Calculated properties

| formula | symmetry | system | method | remark | result |
|---|---|---|---|---|---|
| AsSe₂ | P2₁ | - | phonons at Γ and the response to a field (r2SCAN+rVV10) | - | static permittivity, as AMSET was given it 14.2; polar phonon's effective energy 16 meV |
| CoSi₂Zr₂ | C2/m | - | r²SCAN | - | volume 16.0 Å³/atom |
| Hf4NbN5 | I4/m | - | r²SCAN | - | magnetic moment 0.00 μB/atom |
| CdMg₂S₃ | Cmc2₁ | (110) facet | r2SCAN+rVV10 | - | surface energy 0.65 J/m2 |
| GaMoO₄ | I4₁md | - | Boltzmann equation in r2SCAN+U | - | mean width of the phonons, as a share of their frequency, in r2SCAN+U at 300 K 1.7 % |
| Al3S4 | Fd-3m | - | r²SCAN | - | magnetic moment 0.00 μB/atom |
| Na₂Pd₃Sn₅ | Cmc2₁ | - | r²SCAN | - | bulk modulus 70 GPa |
| S₃Zr | P2₁/m | - | r2SCAN+D4 | - | lattice thermal conductivity along a at 300 K by the Boltzmann equation in r2SCAN 11.38 W/(m K); lattice thermal conductivity along b at 300 K by the Boltzmann equation in r2SCAN 23.38 W/(m K); lattice thermal conductivity along c at 300 K by the Boltzmann equation in r2SCAN 1.59 W/(m K); share of the heat-carrying phonons' scattering that is by four-phonon collisions at 300 K by the Boltzmann equation in r2SCAN 10.0 %; free path beyond which half of the heat is carried at 300 K by the Boltzmann equation in r2SCAN 67.6 nm; mean lattice thermal conductivity with one isotope of each element at 300 K by the Boltzmann equation in r2SCAN 12.26 W/(m K) |
| O₂Ru | I4₁/amd | - | time-dependent r2SCAN | - | main peak of electron energy loss by TDDFT 29.5 eV |
| In₅Se₈Tl₃ | P422 | (210) facet | r2SCAN+rVV10 | perhaps lowered by a distortion | surface energy 0.40 J/m2 |
| BaLa₂O₂ | I4/mmm | - | r²SCAN | - | largest atomic moment 0.24 μB; magnetisation 0.00 T; size of the spin polarisation at Fermi level 0.00 %; lead of parallel spins over the best other order -7 meV per magnetic atom |
| F₇HgNa₃ | P1 | (011) facet | r²SCAN | may be polar | surface energy 0.20 J/m2 |